gas-phase ion-pair dissociation e⁻ + Si(CF3)Cl3 → Si(CF3)Cl2⁺ + Cl⁻ + e⁻ by CCSD(T)//ωB97X-D3(BJ) (remark: not checked against measurements) -> E_th (thermochemical, 0 K) 9.47 eV
Ge-doped 4H-SiC (P6₃mc, 3.0×10²¹ cm⁻³, 6.25% of C sites substituted), r2SCAN cell dimensions of the dopant-free crystal, periodic neutral dopants, h site 4-fold coordinated by Si, local point group 3m, spin-orbit effects excluded by HSE06 on r2SCAN geometries (remark: not checked against measurements; another form is close in energy, and other methods may prefer it; the valence band edge is ill-defined) -> calculated mean energy of the second-lowest impurity band in the gap (above the valence band edge) 0.85 eV, calculated bottom of the second-lowest impurity band in the gap (above the valence band edge) -0.17 eV, calculated top of the second-lowest impurity band in the gap (above the valence band edge) 1.57 eV, filling of the second-lowest impurity band in the gap 100 %, share on Ge of the second-lowest impurity band in the gap 34 %, share on Ge's neighbors of the second-lowest impurity band in the gap 27 %
an isolated pair of neutral Cr and Ag atoms, lowest electronic state found, relative to the separate atoms by scalar-relativistic MP2 (remark: not checked against measurements) -> V(r = 0.7 Å) 564.1 eV, V(r = 0.8 Å) 328.8 eV, V(r = 0.9 Å) 200.6 eV, V(r = 1 Å) 126.2 eV, V(r = 1.1 Å) 80.64 eV, V(r = 1.2 Å) 52.30 eV
amorphous SiO2 with 4.1 OH/nm², reaction Mo(CO)6 → Mo(CO)5* + CO at a full inhibitor layer of 2,2,6,6-tetramethyl-3,5-heptanedione (enol) (bound by Hthd + OH* → C11H19O2* + H2O; 1.4 per nm²), less one molecule per cell,, 1.45 nm² of surface per supercell by optB88-vdW//r2SCAN+rVV10 (remark: not checked against measurements; one patch of a glass that a learned potential made; the slab has a lower form) -> ΔE, separated reactants → adsorbed products -0.25 eV, reaction energy to the fully separated products, referenced to the separated reactants 0.13 eV
Cl transfer to the surface (SiCl4* → SiCl3* + Cl*) on the Si-terminated (112) slab of tetragonal MoSi2 with a preadsorbed N layer of 7.3 atoms nm⁻², slab area 1.24 × 10⁻¹⁴ cm² per cell by harmonic transition-state theory on rev-vdW-DF2 (remark: this method missed its lab check on clean surfaces' barriers; the layer has a lower arrangement that the search missed; the surface itself rearranges; may include a further rebuilding of the surface) -> log10 of the reactive sticking coefficient at 300 °C, neglecting site blocking by the layer -5.6
β-nickel monoaluminide, scandium on the nickel site by RPBE (remark: not checked against measurements) -> V_rel 14.8 Å3, dE_f/dε for biaxial strain in the (001) plane, tension positive -95 meV/%, strain coefficient of the formation energy for uniaxial stress along [100], tension positive -29 meV/%
wurtzite AlN with 16.7% Mg and 8.33% Ta on the cation sublattice, (0001) layer biaxially strained by -2%, one Al36Mg8Ta4N48 quasirandom cell, no configurational averaging by LDA (remark: the same calculation in r2SCAN+rVV10 missed its lab check) -> squared thickness-mode coupling factor k_t² 6.9 %
gas-phase reaction BHEt2 → BHEt + Et by a collision-limit estimate on r2SCAN-D4//PBE0-D3(BJ) (remark: not checked against measurements) -> upper limit of log10 k∞ (k∞ in s⁻¹) at 200 °C -22.6, upper limit of log10 k∞ (k∞ in s⁻¹) at 300 °C -15.2, upper limit of log10 k∞ (k∞ in s⁻¹) at 400 °C -9.9
product complex of the gas-phase reaction Si(CH3)2(N(CH3)2)2 + Si(NH2)(OSiH3)3 → Si(CH3)2(N(CH3)2)(NHSi(OSiH3)3) + HN(CH3)2, singlet; second reactant: a molecular model of an amino group on oxide; surface modeled: silicon oxynitride by ωB97M-V//ωB97X-D3(BJ) (remark: not checked against measurements) -> enthalpy relative to the separated reactants at 298 K -61.4 kJ mol⁻¹
dititanium nitride (Ti2N) (P42/mnm), tungsten diffusing by the vacancy mechanism, on the Ti sublattice, in a pair with one Ti vacancy by PBEsol on r2SCAN geometries (remark: not checked against measurements; activation energies built on it missed their lab check) -> migration barrier in all three dimensions 3.62 eV, energy of the highest solute–vacancy exchange transition state above the lowest-energy solute–vacancy pair 3.62 eV
aqueous conversion of [Hf(HO2)(OH)3(H2O)2] (pentagonal bipyramidal, singlet, ligand bound by 1 O and 1 OH, protonated at coordinated O) to [Hf(O2)(OH)2(H2O)3] (pentagonal bipyramidal, singlet, ligand bound by 2 O), balanced by liquid water; ligand, in any protonation state: peroxide by ωB97M-V/SMD//B3LYP-D4 with 12 explicit outer waters and a learned potential's vibrations (remark: not checked against measurements; unsure by about 10 kJ/mol) -> standard free energy change ΔG° at 25 °C 2.0 kJ mol⁻¹
Sb(C2H4NO2)(OH)3⁻ (aq), seesaw, singlet, ligand bound by 1 amine N; ligand, in any protonation state: glycinate by ωB97M-V/SMD//B3LYP-D4 with no outer waters -> WBI of the Sb–N bond to the ligand's amino group 0.27, minimum Sb–OH Wiberg bond order 0.59, greatest Wiberg bond index from Sb to a hydroxido ligand 0.70